## a Ga vacancy near the interface of SiO2 on the polar faces of GaN, 3.9 Å into the GaN from interface 2, the N face, (000-1), of GaN against SiO2, at a site bonded to 4 N
HSE06 results
remark: one site in one model; the defect moves or rebonds away from this site; not converged with the cell's size; an unsure charge correction; this method missed its lab check
+4/+3 trap level above the GaN valence band edge: 0.15 eV
(+4/+3) charge transition level below the CBM of GaN: 3.06 eV
trap energy ET − EV for the +4/+3 transition, with respect to the a-SiO2 valence band: 1.22 eV
conduction band minimum of amorphous SiO2 minus the (+4/+3) charge transition level: 6.26 eV
+3/0 trap level above the GaN valence band edge: 1.17 eV
(+3/0) charge transition level below the CBM of GaN: 2.04 eV

## nitrogen vacancy near the Al2O3/GaN(0001) interface, Al2O3/GaN interface 2, nitrogen-polar (000-1) orientation of the GaN, 0.9 Å into the GaN
TASK results
remark: one site in one model; a metastable level in HSE06; the same calculation in HSE06 missed its lab check
+2/+1 trap level above the GaN valence band edge: 0.19 eV

## N vacancy with added H and F near the interface of Si3N4 on the polar faces of GaN, GaN(0001)/a-Si3N4, Ga face, interface 1, distance 1.2 Å into a-Si3N4
r2SCAN results
remark: one site in one model; the glass itself may hold the carrier; the same calculation in HSE06 missed its lab check
+3/+1 trap level above the GaN valence band edge: 0.82 eV

## an O vacancy with 2 N in place of 2 O beside it near the interface of Al2SiO5 on GaN(0001), 0.8 Å into the amorphous Al2SiO5 from interface 1, the Ga face, (0001), of GaN against Al2SiO5
HSE06 results
remark: one site in one model; a metastable level; includes a wider rearrangement of the stack; its depth differs with its charge; this method missed its lab check
+1/0 trap level above the GaN valence band edge: 0.46 eV